first intermediate in the cleavage of the In–P bond of the InP cluster model In(OH)2(H2O)-PH2 by HF in aqueous solution, 4 further explicit waters, etchant at 1 mol/L, a path on which the metal first binds the new group; at this point: with the bond whole and no new group other than water on the metal; ωB97M-V/SMD//B3LYP-D4; WBI of the In–P bond to the leaving group 0.45; partial charge on the central In from IAO population analysis 1.48 e; net atomic charge of the leaving P from IAO population analysis 0.20 e
transition state 2 of the InCl2(H2O)-PH2 + OH⁻ reaction in aqueous solution (In–P scission, cluster model of InP), 3 further explicit waters, etchant at 1 mol/L, hydrolysis; at this point: In-P breaks; ωB97M-V/SMD//B3LYP-D4; WBI of the In–P bond to the leaving group 0.10; net atomic charge of the leaving P from IAO population analysis 0.07 e
the first intermediate in the aqueous oxidation of the In-P bond of In(OH)2(H2O)-PH2 (a cluster model of InP) by H2O2 with H3O⁺, 3 further explicit waters, etchant at 1 mol/L, its parts already together, multistep oxidation; at this point: with the bond whole and no new group other than water on the metal after the oxidant has split; ωB97M-V/SMD//B3LYP-D4; WBI of the In–P bond to the leaving group 0.52